| Compound | Space group | Case | Theory | Remark | Result |
|---|---|---|---|---|---|
| La$_2$FeAlO$_6$ | C2/m, no. 12 | - | r²SCANh | - | calculated E$_{gap}$ (HOMO-LUMO) 2.940 eV; maximum atom-resolved spin moment 4.171 μ_B |
| Rb$_2$NbCl$_6$ | Fm$\bar{3}$m, no. 225 | point defect S$_\text{Cl}$, 1-in-24 replacement | PBEsol+DMFT | - | largest local d moment surviving at long times in the paramagnet 0.919 μ_B; largest instantaneous d-electron local moment 1.601 μ_B |
| Mg2IrSi2 | P4/mbm | (100) surface, 9.3 Å film | HSE06 hybrid DFT | - | work function 4.02 eV |
| Ti9VSi6 | P312 | - | v2-sregTM | - | mean density of states in a window of roughly ±0.4 eV centred on E$_F$ 0.677 states/eV per atom |
| IrPt8 | I4/mmm | (110) surface, 11.7 Å film | WC | doubtful: it includes the strain energy of another functional's geometry | surface energy per unit area 2.14 J/m^2 |
| PtNi$_2$ | C2/m, no. 12 | point defect Pd$_\text{Ni}$ (next to 8 Ni and 4 Pt), 1-in-24 replacement | BEEF-vdW | - | mean density of states in a window of roughly ±0.4 eV centred on E$_F$ 1.423 states/eV per atom; spin polarization near E$_F$ -50.54 %; total magnetic moment per cell 20.01 μ_B; maximum atom-resolved spin moment 0.730 μ_B |
| Nb2CSe2 | - | Si substituting for C in a sheet, 1 in 9 | HSE06 hybrid DFT | doubtful: the cells may differ in a second way, such as a distortion that only some of them made, so their differences needn't come from the stated change | mean density of states in a window of roughly ±0.4 eV centred on E$_F$ 0.122 states/eV per atom |
| PdCo$_2$NiGe$_2$ | P3m1, no. 156 | (11$\bar{2}$0) surface plane, 6.0 Å thick | DFT (PBEsol) | - | surface energy per unit area 1.76 J/m^2 |
| Ba$_4$SnS$_5$ | I4/m, no. 87 | - | ωB97X | - | calculated band gap E$_g$ 6.63 eV |
| W2SeTe3 | Pm | sheet, 1 layer | r²SCAN-L | - | mean density of states in a window of roughly ±0.2 eV centred on E$_F$ 0.170 states/eV per atom |
| AuIn2 | Fm-3m | Ge substituting for Au, 1 in 8 | HSE06 hybrid DFT | - | mean density of states in a window of roughly ±0.4 eV centred on E$_F$ 0.308 states/eV per atom |
| Mo2Ru3Ni3 | P-6m2 | Pt substituting for Ru, 1 in 9 | r²SCAN+rVV10+SOC | - | mean density of states in a window of roughly ±0.4 eV centred on E$_F$ 0.787 states/eV per atom |
| Y$_8$P$_3$S$_4$ | C2/m, no. 12 | point defect H$_\text{i}^{0}$, 30-atom simulation cell | r2SCAN meta-GGA | - | mean density of states in a window of roughly ±0.4 eV centred on E$_F$ 0.345 states/eV per atom |
| VCdI$_4$ | - | point defect Vac$_\text{Cd}^{0}$ in a sheet, 36-atom simulation cell | DFT (PBEsol) | - | total magnetic moment per cell 16 μ_B; maximum atom-resolved spin moment 2.558 μ_B |
| YB | Cmcm, no. 63 | (100) surface plane, 8.8 Å thick | r2SCAN meta-GGA | - | calculated band gap E$_g$ 0.00 eV |
| LaCo$_3$Ga$_2$ | P6/mmm, no. 191 | - | AM05 | - | mean density of states in a window of roughly ±0.4 eV centred on E$_F$ 1.104 states/eV per atom; spin polarization near E$_F$ -37.76 %; maximum atom-resolved spin moment 0.923 μ_B |